Calculations on cubic Al₆Am₄PoO₁₂ (I4̄3m, #217) with DFT-r2SCAN yield an atomic volume of 18.0 Å³/atom.